Computed values

dissociation of adsorbed cyclo[C(CH(CH3)2)CH2CH2C(CH3)CHCH] into cyclo[C(CH(CH3)2)CHCH2C(CH3)CHCH]* and H* on Ru(10-11) / RPBE//rev-vdW-DF2 (remark: not checked against measurements) / reaction energy (each species adsorbed separately): -0.57 eV
the reaction MoOCl2* → MoOCl* + Cl* on Mo(321) / r2SCAN+rVV10//rev-vdW-DF2 (remark: this method puts whole depositions too far uphill) / reaction energy (each species adsorbed separately): -0.70 eV